Simulation summary

r2SCAN+rVV10 predicts that Ru_2 on Si(111) terminated with 1 ML CH₃, counted as one CH₃ per top Si atom (best structure from the search, no reaction with the substrate) (remark: this method missed its lab check; may include a change of the surface itself; a much lower form may have been missed; rests on an intact structure that is metastable against reacting with the surface) has an energy per metal atom referenced to the bulk phase of the metal of 4.99 eV and a per-atom atomization energy of the supported cluster, to free atoms and the bare surface of 1.68 eV.